compound	symmetry	case	functional	remark	result
zircon-type HfSiO$_4$	-	W$_{\mathrm{i}}$ center, dopant-favourable growth limit, μ_W − μ_W(elemental) = 0 eV	r2SCAN with HSE06 band edges	a lower state may be missing; an unsure finite-size correction; not checked against measurements	formation energy E$_f$ of the defect with charge +6 for a Fermi level at the top of the valence band -9.51 eV; formation energy E$_f$ of the defect with charge +5 for a Fermi level at the top of the valence band -8.06 eV; formation energy E$_f$ of the defect with charge +4 for a Fermi level at the top of the valence band -4.88 eV; formation energy E$_f$ of the defect with charge +3 for a Fermi level at the top of the valence band -2.94 eV; formation energy E$_f$ of the defect with charge -4 for a Fermi level at the top of the valence band 32.58 eV
8-formula-unit perovskite SrTiO$_3$ cell containing 1 Ga and 1 Ta in place of Ti atoms	-	lowest arrangement found, stress-free, space group R3	r2SCAN+rVV10	not checked against measurements	O character of the VBM 0.98; CBM Ti fraction 0.82; CBM Ta fraction 0.13
loss of one Br atom from adsorbed MoO$_2$Br to the Mo(321) surface, leaving MoO$_2$* and Br*	-	-	optB88-vdW//rev-vdW-DF2	the same calculation in rev-vdW-DF2 missed its lab check	forward activation barrier from the adsorbed reactant 0.11 eV
an adlayer of NiCp on Ni-terminated δ-Ni2Si(100) (axes b < a < c)	-	1.05 nm² cell	RPBE//rev-vdW-DF2	not checked against measurements	mean formation energy per adsorbate at 1.0 per nm², against Ni(s), CH$_4$(g) and H$_2$(g) 5.76 eV; mean formation energy per adsorbate at 1.9 per nm², against Ni(s), CH$_4$(g) and H$_2$(g) 5.84 eV; mean formation energy per adsorbate at 3.8 per nm², against Ni(s), CH$_4$(g) and H$_2$(g) 6.78 eV
β-Si$_3$N$_4$(0001) covered with NH$_2$ (6.0 nm⁻²) and NH (6.0 nm⁻²)	-	band of the N-H stretch of weakly hydrogen-bonded NH bonded to two Si (one mode per cell) at the reacting site after the step N-MoF5* + NH3 → N-MoF4(NH2)* + HF (earlier: MoF6 binds at N-H and loses F as HF; one surface proton had also moved), slab model with a cell area of 1.5 nm²	r2SCAN+rVV10	the product may have lower forms	d$_{avg}$ of the bonds involved in the stretching mode 1.018 Å; Cartesian force constant of the bonded pair projected onto the bond axis 39.6 eV/Å²; H-bond length d(H···F) 2.25 Å
densified amorphous SiO2	-	one Cl2 molecule	transition-state theory on r2SCAN+rVV10	not checked against measurements; the glass is a bond-switching model; for the intact gas, which may also react with the glass; uncertain by an order of magnitude or more; a real film may be far more permeable; in some cells a lower path may be missing	dilute-gas permeability at 25 °C (log10 of the value in mol/(m s Pa), median of 5 cells) -72.5; dilute-gas permeability at 200 °C (log10 of the value in mol/(m s Pa), median of 5 cells) -51.8; dilute-gas permeability at 400 °C (log10 of the value in mol/(m s Pa), median of 5 cells) -41.3; dilute-gas permeability at 900 °C (log10 of the value in mol/(m s Pa), median of 5 cells) -30.6
amorphous indium gallium zinc oxide with an atomic ratio of In:Ga:Zn = 3:1:2	-	Zn atom (bonded to 5 O at 1.99 to 2.12 Å), quenched structure 6, no defects	r2SCAN meta-GGA	such values missed their lab check; a learned potential made the glass	⁶⁷Zn NQCC (C_Q) 13.8 MHz; EFG asymmetry parameter η 0.78
amorphous InGaZnO$_4$ with 6.9 OH/nm²	-	reaction HfCl4 → HfCl3* + Cl* at a full inhibitor layer of (dimethylamino)trimethylsilane (bound by SiMe3(NMe2) + H* → SiC3H9* + C2H7N; 3.4 per nm²), less one molecule per cell,, 1.16 nm² periodic slab model	HSE06-D3(BJ)//r2SCAN+rVV10	not checked against measurements; from a constrained structure, not a true saddle; one patch of a glass that a learned potential made; the slab has a lower form; the top may be a constrained point on the way into the layer	E$_{TS}$ relative to the separated reactants -0.59 eV; increase in TS energy caused by the inhibitor, relative to the uninhibited surface, each at its best site 1.27 eV
surface obtained from bare rutile TiO$_2$(110) by removing 3.5 O per nm² and incorporating 2 Br for every O lost	-	removal of one surface atom as TiBr4(g), in-plane supercell area: 1.15 nm2	RPBE//r2SCAN+rVV10	not checked against measurements; an upper bound; sensitive to the slab's thickness	E$_{removal}$ (easiest site found, any ligands from the surface) -1.35 eV
amorphous indium gallium zinc oxide with an atomic ratio of In:Ga:Zn = 3:1:1	-	O vacancy (charge +1; the missing O was bonded to 2 In and 1 Zn; nearest metals In at 1.5 Å, In at 2.5 Å, Zn at 2.7 Å, Ga at 3.2 Å and In at 3.5 Å)	LAK on r2SCAN geometries	not checked against measurements; a learned potential made the glass; this form is never the stable one in HSE06	square root of the second central moment of the full EPR spectrum due to In, Ga and H hyperfine interactions 698.8 mT; RMS field spread σ$_B$ of the whole In, Ga and H EPR hyperfine pattern about its center of gravity (largest single-nucleus contribution excluded) 12.5 mT; spin delocalization (participation ratio, fraction of the ~170-atom cell) 0.027
HF-mediated Si–O bond scission in the SiO$_2$ model cluster SiF$_3$-OSiH$_3$ in water	-	explicit solvation by 3 further H2O, 1 mol dm⁻³ etchant, by an associative mechanism	DLPNO-CCSD(T)/CBS//B3LYP-D4 plus ωB97M-V/SMD solvation	this method missed its lab check	Gibbs energy of activation at 25 °C taken as the largest increase from the reactants or any preceding minimum 44.5 kJ mol⁻¹; decadic logarithm of the Eyring–Polanyi rate per bond in s⁻¹ at 25 °C with etchant at 1 mol dm⁻³ 5.0
monoclinic HfO$_2$	P2$_1$/c, #14	As$_{\mathrm{O}}$ center, charge +2, spin 1/2, on the O site with 3 Hf at a mean 2.08 Å, about C1 symmetry, nucleus: O with 3 Hf at 2.09 to 2.21 Å and 1 As at 2.25 Å, 2.25 Å from the atom with the most spin	r2SCAN on HSE06 geometries	this charge is never the stable one; in a test radical the isotropic part was over 25% off the all-electron value	a$_{iso}$(¹⁷O) -23.9 MHz; anisotropic ¹⁷O hyperfine coupling constant b (A∥ = a + 2b) -9.44 MHz
glassy CaMgSi$_2$O$_6$	-	reaction Si-O + H2O → Si-OH + H-O of one molecule with one Si-O bond, scission of one typical 1.62 Å bond, first shell of attacked Si: 4 O, of departing O: 1 Si + 2 Ca, O-centered angles involving this bond 94° and 108°	rev-vdW-DF2 on r2SCAN+rVV10 geometries	barely checked against measurements; a learned potential made the glass; other bonds change too; probably about 0.2 eV too low, to judge by coupled cluster on molecules; the search is unsure in glasses with a metal; the highest of 2 saddles; includes the molecule's move from another atom, where it may react more easily; a higher saddle may lie on the way	reaction barrier measured from the molecule's most stable state beside the bond 0.94 eV
SiFI* -> SiF* + I* on IrSi(011) with Si termination, in the b < a < c setting	-	-	RPBE//rev-vdW-DF2	not checked against measurements	reaction energy with each species adsorbed separately -0.07 eV
sublimation 1/2 Hf2(C6H18N4Si)2(NMe2)4(s) → HfC10H30N6Si(g) (C6H18N4Si has SMILES CN(C)[Si]([N-2])(N(C)C)N(C)C)	-	molecular crystal in the P21/c structure, primitive cell of 2 formula units	r2SCAN-D4//rev-vdW-DF2	the same calculation in rev-vdW-DF2 missed its lab check on differences between like compounds	sublimation energy excluding zero-point and thermal contributions 297.0 kJ mol⁻¹; heat of sublimation at 298 K 292.8 kJ mol⁻¹
Si(111), with one H on each top Si atom, then modified (added HCl: 2.6 per nm²)	-	recoil ejection of SiCl3 from the surface, kick along the outward normal to the group SiCl3 as a whole, which has 1 Si-Si bond to the surface and whose Si lies 0.82 Å below the highest atom, 1.15 nm² cell at 0 K, one trajectory after a recoil of 4.052 eV	r2SCAN molecular dynamics	-	strongest force attracting the SiCl$_3$ species back towards the surface 2.12 eV/Å; vertical displacement of SiCl$_3$ at maximum force 1.36 Å; θ of ejected SiCl$_3$ (from the normal, on clearing the surface) 2 degrees; in-plane centre-of-mass kinetic energy of the SiCl$_3$ group as it comes free 0.00 eV; internal kinetic energy E$_{kin}$,int of SiCl$_3$ on clearing the surface 0.05 eV; total kinetic energy of the slab atoms at the moment the SiCl$_3$ comes clear 0.61 eV